formula; symmetry; system; method; remark; result
RuTiPb₂O₆; I4/m, tetragonal; -; DFT (PBEsol); -; "density of electronic states g(E) within roughly 0.4 eV on either side of the Fermi level 0.326 states/eV per atom; electron spin polarization in an energy window around EF -33.79 %; largest local spin magnetic moment μ_spin 1.310 μ_B"
Bi₃Pd₄Ba₂As; I4mm, tetragonal; -; rVV10; -; density of electronic states g(E) within roughly 0.4 eV on either side of the Fermi level 0.586 states/eV per atom
Al₇Ni₆Ru; P4/mmm, tetragonal; -; revPBE; -; density of electronic states g(E) within roughly 0.4 eV on either side of the Fermi level 0.460 states/eV per atom
Co₂LaC₂; I4/mmm, tetragonal; neutral Va_La center, 25-atom supercell; DFT (PBE); -; density of electronic states g(E) within roughly 0.4 eV on either side of the Fermi level 0.382 states/eV per atom
ordered Hf₁.₅Ti₀.₅AlC; P3m1, trigonal; Nb_Ti center, site fraction 1/4; DFT (PBEsol); -; density of electronic states g(E) within roughly 0.4 eV on either side of the Fermi level 0.337 states/eV per atom
FeCsSe₂; Immm, orthorhombic; neutral Va_Se center (2-fold site), 32-atom supercell; DFT (PBE); -; "density of electronic states g(E) within roughly 0.4 eV on either side of the Fermi level 0.585 states/eV per atom; largest local spin magnetic moment μ_spin 3.041 μ_B"
W₃Hf₃C₅; Cm, monoclinic; -; DFT (r2SCAN); -; density of electronic states g(E) within roughly 0.4 eV on either side of the Fermi level 0.345 states/eV per atom
AlTi; P3̄m1, trigonal; vanadium substituting for titanium, site fraction 1/18; DFT (PBE); -; density of electronic states g(E) within roughly 0.4 eV on either side of the Fermi level 0.835 states/eV per atom
ordered Sn₀.₂₅Ge₀.₇₅; R3m, rhombohedral; -; PBE+D3(BJ); -; density of electronic states g(E) within roughly 0.4 eV on either side of the Fermi level 0.078 states/eV per atom
TaSiC2; P3m1; Bi substituting for Si, 1 in 9; DFT (PBEsol); -; density of electronic states g(E) within roughly 0.4 eV on either side of the Fermi level 0.343 states/eV per atom
Os₂ThSi₂; I4/mmm, tetragonal; Au_Os center, site fraction 1/10; r2SCAN+rVV10; -; density of electronic states g(E) within roughly 0.4 eV on either side of the Fermi level 0.387 states/eV per atom
cubic Laves phase Zn₂Hf; -; neutral Va_Zn center, 24-atom supercell; DFT (r2SCAN); doubtful: the average over energy may be far from the value at the Fermi level itself, and can even change the other way; density of electronic states g(E) within roughly 0.4 eV on either side of the Fermi level 0.903 states/eV per atom